DFT results

Task: estimate the r²SCAN result for Si at the O position (Si_O) in rock salt BaO (12.5% Si doping).
Answer: net spin moment of the cell 2 μB